Calculated properties

HgZnPb2As4 in I-4
functional: r2SCAN
density of states within about 0.2 eV of the Fermi level: 0.069 states/eV per atom

BaHfBi2 in R-3m, +2% biaxial strain in the (0001) plane
functional: r2SCAN+SOC
density of states within about 0.2 eV of the Fermi level: 0.229 states/eV per atom
mean Fermi velocity: 5.315 10⁵ m/s
energy relative to the unstrained cell: 6.034 meV/atom
mean in-plane stress, positive in tension: 1.396 GPa